HI on α-quartz SiO₂(0001) with 9.7 geminal silanols per nm², molecular adsorption, coverage 0.70 nm⁻²
functional: r2SCAN+rVV10
shortest I-H···O hydrogen bond length, from adsorbate H to acceptor O: 2.22 Å
largest Δr(I–H) upon adsorption: 0.008 Å

SiMe3(OMe) adsorbed on β-Si3N4(0001) with 6.0 NH2 and 6.0 NH per nm², molecular adsorption, coverage 0.67 nm⁻²
functional: r2SCAN+rVV10
shortest H-bond distance r(H···O), surface N-H donor: 2.21 Å
largest Δr(Si–O) upon adsorption: 0.014 Å